Mg₄Pt₃Ag intermetallic (R3̄m, rhombohedral) by DFT (r2SCAN) => worst-axis resistivity scaling figure of merit ρ_0 × λ 10.9 ×10⁻¹⁶ Ω m²